Simulation summary

Within DFT (LDA), PbTe3 in P4/mmm (on the lattice of SnTe3) (remark: doubtful: the k-mesh, or the interpolation on it, may be too coarse) is found to have a mean density of states in a window of roughly ±0.2 eV centred on E_F of 0.428 states/eV per atom and an average v_F of 10.79 10⁵ m/s.
Within DFT (PBEsol), TaPd2 in Immm, #71 (uniaxial ε_[001] = -2.25%, ε_⊥ = 0) is found to have a mean density of states in a window of roughly ±0.2 eV centred on E_F of 0.573 states/eV per atom, an average v_F of 5.347 10⁵ m/s, a strain energy per atom of 9.952 meV atom⁻¹ and a stress along the uniaxial loading direction (positive for tension) of -9.707 GPa.
BaZnAlSi2 in I-4m2, #119 was studied in DFT (LDA), where its mean density of states in a window of roughly ±0.2 eV centred on E_F equals 0.411 states/eV per atom.
Within GAM, CaCu2Au3 in P6/mmm, #191 (constrained to the CaCu2Zn3 lattice) is found to have a mean density of states in a window of roughly ±0.2 eV centred on E_F of 0.326 states/eV per atom.
Cd3Au2Zn in P4/mmm was studied in LDA (VWN), where its mean density of states in a window of roughly ±0.2 eV centred on E_F equals 0.283 states/eV per atom.
RuIr5 in Cmmm, #65 was studied in hybrid DFT (HSE06), where its mean density of states in a window of roughly ±0.2 eV centred on E_F equals 0.637 states/eV per atom.
Mn3Ni in Pm-3m, #221 was studied in optB86b-vdW (remark: doubtful), where its mean density of states in a window of roughly ±0.2 eV centred on E_F equals 1.381 states/eV per atom, its average v_F equals 2.702 10⁵ m/s, its Hill-averaged shear modulus G_H equals 147.3 GPa, its isotropic Young's modulus in the Voigt–Reuss–Hill (VRH) scheme equals 376.5 GPa, its elastic stiffness c11 equals 406.2 GPa and its elastic stiffness c12 equals 221.0 GPa.
BaPd2Si in R-3m, #166 was studied in hybrid DFT (HSE06), where its mean density of states in a window of roughly ±0.2 eV centred on E_F equals 0.526 states/eV per atom and its average v_F equals 6.297 10⁵ m/s.
Within DFT (PBEsol), HfPtZn4 in P6/mmm, #191 is found to have a mean density of states in a window of roughly ±0.2 eV centred on E_F of 0.263 states/eV per atom, a Hill-averaged shear modulus G_H of 61.57 GPa, an isotropic Young's modulus in the Voigt–Reuss–Hill (VRH) scheme of 161.8 GPa, an elastic stiffness c11 of 242.4 GPa, an elastic stiffness c12 of 93.71 GPa and an elastic stiffness c13 of 98.38 GPa.
TaRh in Pmma, #51 (constrained to the MoRh lattice) was studied in DFT (PBEsol), where its mean density of states in a window of roughly ±0.2 eV centred on E_F equals 0.874 states/eV per atom and its average v_F equals 4.442 10⁵ m/s.
indium(III) telluride in R-3c, #167 (constrained to the Sc2Te3 lattice) was studied in DFT (r2SCAN), where its mean density of states in a window of roughly ±0.2 eV centred on E_F equals 0.080 states/eV per atom.
TiZrCu in I4mm, #107 was studied in DFT (PBEsol), where its mean density of states in a window of roughly ±0.2 eV centred on E_F equals 0.643 states/eV per atom, its average v_F equals 3.394 10⁵ m/s, its direction-averaged Drude plasma frequency equals 3.646 eV, its basal-plane Drude plasma energy ħω_p equals 3.768 eV, its Drude ħω_p (c-axis component) equals 3.389 eV and its product of resistivity and electron mean free path, averaged over directions equals 15.32 10⁻¹⁶ Ω m².
hcp Ag in P63/mmc was studied in HSEsol, where its mean density of states in a window of roughly ±0.2 eV centred on E_F equals 0.246 states/eV per atom and its average v_F equals 14.48 10⁵ m/s.
Ba2MnZn2As2O2 in I4/mmm, #139 (under biaxial strain of -1% in the (001) plane) was studied in r²SCAN+rVV10, where its mean density of states in a window of roughly ±0.2 eV centred on E_F equals 0.058 states/eV per atom, its spin polarization near the Fermi level equals 33.94 %, its highest spin moment of any atom equals 4.134 μB, its strain energy per atom equals 2.084 meV atom⁻¹ and its avg. in-plane stress (+ = tension) equals -1.780 GPa.
Within DFT (LDA), Co4Ni in Immm, #71 (under biaxial strain of +2.4% in the (100) plane) is found to have a mean density of states in a window of roughly ±0.2 eV centred on E_F of 1.221 states/eV per atom, a spin polarization near the Fermi level of -72.78 % and a highest spin moment of any atom of 1.631 μB.
ordered In0.5Ga0.5P0.5Sb0.5 in P3m1, #156 (under biaxial strain of -2% in the (0001) plane) was studied in DFT (LDA), where its mean density of states in a window of roughly ±0.2 eV centred on E_F equals 0.194 states/eV per atom and its average v_F equals 3.645 10⁵ m/s.